Calculated properties

## TlBiMoO5 (P-1)
PBEsol results
bulk modulus K: 22 GPa

## NaY11Zr3TcO24 (P1, #1)
r²SCAN results
shear modulus μ: 54 GPa
Young's modulus E: 145 GPa

## ScPt7 (Cmmm, #65)
r²SCAN results
total magnetic moment per atom: 0.0 μB per atom

## Hf3GeB4 (P-6m2, #187)
r²SCAN results
bulk modulus K: 205 GPa